Computed values

r2SCAN+rVV10 gives an unsupported 6-cation-layer Hf₀.₅Zr₀.₅O₂ (010) slab cleaved from the antipolar Pbca phase (indexed on a 10.0 × 5.2 × 5.1 Å cell, Hf and Zr in alternate planes, in-plane lattice relaxed, with areas as cut, bare) (remark: not checked against measurements) a specific surface energy (mean of both faces) of 2.1 J m-2, a ΔE vs. bulk monoclinic (P21/c) of 568.7 meV per cation, a parent-crystal ΔE vs. bulk monoclinic (P21/c) of 21.6 meV per cation and an absolute vacuum-level difference between the two surfaces of 0.84 eV.

r2SCAN on r2SCAN+rVV10 geometries predicts that a freestanding (1̄11)-oriented monoclinic ZrO₂ (P21/c) thin film with a thickness of 5 cation layers (at +3% biaxial strain, bare) (remark: not checked against measurements) has a specific surface energy (mean of both faces, relative to the equally strained crystal) of 1.3 J m-2, a relative energy (unstrained monoclinic P21/c bulk taken as zero) of 426.1 meV per cation, a total energy of the uncleaved crystal at matching strain relative to that of undeformed monoclinic bulk (space group P21/c) of 56.9 meV per cation and an absolute vacuum-level difference between the two surfaces of 0.00 eV.

RPBE//rev-vdW-DF2 gives a (2 1 3) slab of tetragonal VAl₃ (vanadium trialuminide) [No. 139] (outer planes as cut: Al/V/Al/Al at depths of 0.0/0.4/0.7/1.1 Å, axes: 3.8 × 3.8 × 8.3 Å) (remark: not checked against measurements) a specific surface energy (at mid-range chemical potentials) of 1.7 J m-2.

PBEsol on r2SCAN+rVV10 geometries gives a free-standing (110) film of 8 cation layers cut from zinc blende (F-43m) GaN (indexed on a 4.5 × 4.5 × 4.5 Å cell, bare) (remark: not checked against measurements) a specific surface energy (mean of both faces) of 1.9 J m-2, an energy relative to bulk wurtzite (P63mc) of 444.8 meV per cation, an energy of the crystal that it was cut from relative to the bulk wurtzite (P63mc) phase of 11.9 meV per cation and an absolute vacuum-level difference between the two surfaces of 0.00 eV.

LDA on r2SCAN+rVV10 geometries predicts that an unsupported 7-cation-layer HfO₂ (011) slab cleaved from the antipolar Pbca phase (indexed on a 10.0 × 5.2 × 5.0 Å cell, bare) (remark: not checked against measurements) has a specific surface energy (mean of both faces) of 2.1 J m-2, a ΔE vs. bulk monoclinic (P21/c) of 694.0 meV per cation, a parent-crystal ΔE vs. bulk monoclinic (P21/c) of 28.9 meV per cation and an absolute vacuum-level difference between the two surfaces of 0.00 eV.

r2SCAN+rVV10 predicts that a free-standing (01-11) film of 6 cation layers cut from hexagonal (P-3m1) La2O3 (indexed on a 3.9 × 3.9 × 6.1 Å cell, 2×1 cell, with 1 × (O replaced by 2 F) on each face per 55 Å² cell) (remark: not checked against measurements) has a specific surface energy (mean of both faces, relative to the crystal and free HF and H2O at 0 K) of 0.0 J m-2, an energy relative to the bulk hexagonal (P-3m1) phase and free HF and H2O at 0 K of -5.3 meV per cation, a substitution energy per O replaced with 2 F, relative to the clean slab, with HF as reactant and H₂O as by-product (negative if exothermic) of -3.248 eV, an absolute vacuum-level difference between the two surfaces of 0.00 eV and a ΔIP vs. bare film (bulk VBM reference, mean of both surfaces) of 0.68 eV.

LDA on r2SCAN+rVV10 geometries gives a free-standing θ-Al₂O₃(100) slab (C2/m) with 6 cation layers (indexed on a 11.8 × 2.9 × 5.6 Å cell, 2×1 cell, with 2 × (O replaced by NH) on each face per 33 Å² cell) (remark: not checked against measurements) a specific surface energy (mean of both faces, relative to the crystal and free NH3 and H2O at 0 K) of 1.9 J m-2, an energy relative to the bulk α (corundum, R-3c) phase and free NH3 and H2O at 0 K of 447.4 meV per cation, an energy of the crystal that it was cut from relative to the bulk α (corundum, R-3c) phase of 127.8 meV per cation and a reaction energy ΔE per replacement of O with NH on the pristine film, consuming NH₃ and releasing H₂O (negative if favourable) of 0.989 eV.

HSE06 on r2SCAN+rVV10 geometries predicts that a free-standing (110) film of 5 cation layers cut from zinc blende (F-43m) AlN (indexed on a 4.4 × 4.4 × 4.4 Å cell, bare) (remark: not checked against measurements) has a specific surface energy (mean of both faces) of 2.5 J m-2, an energy relative to bulk wurtzite (P63mc) of 878.2 meV per cation, an energy of the crystal that it was cut from relative to the bulk wurtzite (P63mc) phase of 51.5 meV per cation and an absolute vacuum-level difference between the two surfaces of 0.00 eV.

one-shot HSE06 on r2SCAN+rVV10 orbitals and geometries gives a freestanding anatase (I41/amd) TiO₂ (100) slab with 8 cation layers (in-plane lattice relaxed, with areas as cut, bare) (remark: not checked against measurements) a specific surface energy (mean of both faces) of 0.7 J m-2.

r2SCAN+rVV10 predicts that an unsupported (0001) nanosheet of 4 cation layers taken from the wurtzite polymorph of ZnO (P6_3mc) (2×2 cell, with 1 × (O²⁻ added on the positive face and O²⁻ taken off on the negative face) per 36 Å² cell) (remark: not checked against measurements) has a specific surface energy (mean of both faces) of 1.8 J m-2, an energy relative to bulk wurtzite (P63mc) of 500.3 meV per cation and a ΔE_vac (P+ surface minus P− surface) of -0.04 eV.

optB88-vdW//rev-vdW-DF2 predicts that the (100) surface of Ni2Si [Pnma] (outer planes as cut: Ni/Si/Si/Ni at depths of 0.0/0.2/0.6/0.8 Å, axes: 5.0 × 3.7 × 7.0 Å) (remark: not checked against measurements) has a specific surface energy (at mid-range chemical potentials) of 1.9 J m-2.

RPBE on rescaled PBEsol geometries predicts that the (1 1 -1) surface of WSi2 (C11b structure, unreconstructed, vicinal to (110), third lowest-energy edge termination in PBEsol at midway chemical potentials, whose least coordinated atom is W with 5 neighbours, with 1 fewer Si atom per period than the crystal and its terraces would have) (remark: not checked against measurements) has a specific surface energy (chemical potentials midway between the pure elements' limits) of 2.7 J m-2.